Simulation summary

When a Zn atom (bonded to 4 O; 3.53 Å from the defect) at interstitial H (charge -1; as a hydroxyl; nearest metals Zn at 2.3 Å, Zn at 2.3 Å, Zn at 2.5 Å, Zn at 2.5 Å and In at 2.6 Å) in amorphous In-Zn oxide (In:Zn = 1:5) is calculated with r²SCAN (remark: such values missed their lab check; a learned potential made the glass; it may ionize in a larger cell; metals trap two of the electrons, and in HSE06 such forms are almost never as stable as charge +1), the QCC C_Q for Zn-67 is 33.2 MHz and the asymmetry η$_{Q}$ of the quadrupole coupling tensor is 0.51.
When the reaction Ta-O + H2S → Ta-SH + H-O of one molecule with one Ta-O bond in amorphous Ta2O5 (at one 2.02 Å bond picked as typical, with the attacked Ta bonded to 6 O, and the leaving O to 2 Ta at an angle of 167° to the bond) is calculated with transition-state theory on r2SCAN+rVV10 (remark: not checked against measurements; a learned potential made the glass; other bonds change too; the search is unsure in glasses with a metal; the attacked bond doesn't fully break; no tunnelling or back reaction), the log10 of the rate in s⁻¹, normalized per bond, at the equilibrium gas loading for 1 bar and 400 °C is -14.7 and the log10 of the rate in s⁻¹, normalized per bond, at the equilibrium gas loading for 1 bar and 900 °C is -6.4.
When the gas-phase protolysis TiF2I2 + HF → TiF3I + HI is calculated with CCSD(T)//ωB97X-D3(BJ) (remark: the same calculation in ωB97M-V missed its lab check on transition metals' reaction enthalpies), the H(products) − H(reactants) at 298 K is -25.6 kJ/mol.
We ran PBEsol on the band of the C-C stretch of CH3 bonded to C (mixed with the rock of CH3 bonded to C; the higher in wavenumber of 2 such; 2 modes per cell) at the reacting site after the step N-H* + Hf(NEtMe)4 → N-Hf(NEtMe)3* + HNEtMe on β-Si3N4(0001) with 6.0 NH2 and 6.0 NH per nm² (1.5 nm² cell) (remark: not checked against measurements; the product may have lower forms; rough, from few k-points) and found that its infrared intensity per cell, sum of the two in-plane polarizations is 8.7 km/mol.